When the reaction Zn* + 2 F* + HI(g) → Zn vacancy + ZnFI(g) + HF(g) at a top Zn atom (originally bonded to 4 F and 1 O) on fluorinated wurtzite ZnO(10-10), with 11.9 F per nm² (1.34 nm² cell) is calculated with RPBE//r²SCAN+rVV10 (remark: r2SCAN+rVV10 missed its lab check on which materials etch; the surface is metastable, as it has a lower form), the overall reaction energy per removed atom is 0.51 eV.

When the etch reaction ZrF4(s) + 2 pyridine(g) → ZrF4(py)2(g) (py = pyridine) of ZrF₄ (bulk) [C2/c] is calculated with RPBE//r²SCAN+rVV10 (remark: only r2SCAN+rVV10 has a lab check's verdict), the overall reaction energy per removed atom is -0.70 eV.

When the etch reaction Cu(s) + HCl(g) + PMe3(g) → CuCl(PMe3)(g) + 0.5 H2(g) of bulk Cu [Fm-3m] is calculated with rev-vdW-DF2//r²SCAN+rVV10 (remark: only r2SCAN+rVV10 has a lab check's verdict), the overall reaction energy per removed atom is -0.32 eV.

When the reaction Hf* + 4 F* + 4 HCOOH(g) → Hf vacancy + Hf(HCOO)4(g) + 4 HF(g) at a top Hf atom (originally bonded to 6 F) on amorphous HfF4 (1.39 nm² cell) is calculated with rev-vdW-DF2//r²SCAN+rVV10 (remark: r2SCAN+rVV10 missed its lab check on which materials etch; one site of one small amorphous model), the overall reaction energy per removed atom is 3.14 eV.

We ran ωB97M-V//r²SCAN+rVV10 on the reaction Al* + 3 F* + 2 HCl(g) → Al vacancy + AlFCl2(g) + 2 HF(g) at a top Al atom (originally bonded to 3 F and 3 O) on fluorinated α-Al2O3(0001), with 10.2 F per nm² (in a rebuilt form of the surface, 1.37 nm² cell) (remark: r2SCAN+rVV10 missed its lab check on which materials etch; the starting site has a lower form; the surface has many rebuilt forms, and lower ones may exist) and found that its overall reaction energy per removed atom is 5.01 eV.

We ran RPBE//r²SCAN+rVV10 on the reaction Hf* + 4 F* + 2 NH3(g) → Hf vacancy + HfF2(NH2)2(g) + 2 HF(g) at a top Hf atom (originally bonded to already come out onto the surface, 6.3 Å from its site, and has 6 F) on fluorinated m-HfO₂(-111), F areal density 18.3 × 10¹⁴ cm⁻² (restructured surface, 1.31 nm² supercell) (remark: r2SCAN+rVV10 missed its lab check on which materials etch; the surface has many rebuilt forms, and lower ones may exist; the surface is metastable, as it has a lower form) and found that its overall reaction energy per removed atom is 3.45 eV.

When the reaction Zr* + 4 F* + HCl(g) → Zr vacancy + ZrF3Cl(g) + HF(g) at a top Zr atom (originally bonded to 6 F) on amorphous ZrF4 (1.39 nm² cell) is calculated with rev-vdW-DF2//r²SCAN+rVV10 (remark: r2SCAN+rVV10 missed its lab check on which materials etch; one site of one small amorphous model), the overall reaction energy per removed atom is 2.62 eV.

We ran r²SCAN+rVV10 on the reaction Ni* + 2 Cl* + en(g) → Ni vacancy + NiCl2(en)(g) (en = ethylenediamine) at a top Ni atom (originally bonded to 5 Cl) on (10-14) facet of NiCl₂ (1.44 nm² supercell) (remark: not checked against measurements) and found that its overall reaction energy per removed atom is 1.04 eV.

We ran ωB97M-V//r²SCAN+rVV10 on the reaction In* + 3 F* + 3 Zn(C2H5)2(g) → In vacancy + In(C2H5)3(g) + 3 ZnF(C2H5)(g) at a top In atom (originally bonded to 6 F) on (01-12) facet of InF₃ (1.17 nm² supercell) (remark: r2SCAN+rVV10 missed its lab check on which materials etch) and found that its overall reaction energy per removed atom is 3.80 eV.

When the reaction Al* + 3 F* + SiI4(g) → Al vacancy + AlF2I(g) + SiFI3(g) at a top Al atom (originally bonded to 5 F) on α-AlF₃(01-12), 5c site (1.92 nm² supercell) is calculated with rev-vdW-DF2//r²SCAN+rVV10 (remark: r2SCAN+rVV10 missed its lab check on which materials etch), the overall reaction energy per removed atom is 4.60 eV.

We ran rev-vdW-DF2//r²SCAN+rVV10 on the etch reaction Ru(s) + 2 HCl(g) + CO(g) → RuCl2(CO)(g) + H2(g) of bulk Ru [P63/mmc] (remark: only r2SCAN+rVV10 has a lab check's verdict; another spin state is close in energy) and found that its overall reaction energy per removed atom is 1.49 eV.

We ran HSE06-D3(BJ)//r²SCAN+rVV10 on the reaction Ga* + 3 F* + Al(CH3)3(g) → Ga vacancy + GaF2(CH3)(g) + AlF(CH3)2(g) at a top Ga atom (originally bonded to 6 F) on six-coordinated surface site of GaF₃(01-12) (2.01 nm² supercell) (remark: r2SCAN+rVV10 missed its lab check on which materials etch) and found that its overall reaction energy per removed atom is 2.52 eV.

When the reaction Sn* + 4 F* + 3 SiH4(g) → Sn vacancy + SnH3F(g) + 3 SiH3F(g) at a top Sn atom (originally bonded to 5 O and 1 F) on SnO₂(110) (rutile, fluorinated, F coverage 9.3 nm⁻²) (1.29 nm² supercell) is calculated with ωB97M-V//r²SCAN+rVV10 (remark: r2SCAN+rVV10 missed its lab check on which materials etch; sensitive to the slab's thickness), the overall reaction energy per removed atom is 3.40 eV.

When the etch reaction LaF3(s) + DME(g) → LaF3(DME)(g) (DME = 1,2-dimethoxyethane) of LaF₃ (bulk) [P-3c1] is calculated with rev-vdW-DF2//r²SCAN+rVV10 (remark: only r2SCAN+rVV10 has a lab check's verdict), the overall reaction energy per removed atom is 2.55 eV.

We ran HSE06-D3(BJ)//r²SCAN+rVV10 on the etch reaction BaF2(s) + HI(g) → BaFI(g) + HF(g) of BaF₂ (bulk) [Fm-3m] (remark: only r2SCAN+rVV10 has a lab check's verdict) and found that its overall reaction energy per removed atom is 3.48 eV.

When the reaction Y* + 3 HCl(g) + TMEDA(g) → Y vacancy holding 3 H + YCl3(TMEDA)(g) (TMEDA = tetramethylethylenediamine) at a top Y atom (originally bonded to 5 O) on bare bixbyite Y2O3(111) (1.94 nm² cell) is calculated with r²SCAN+rVV10 (remark: not checked against measurements), the overall reaction energy per removed atom is -2.70 eV.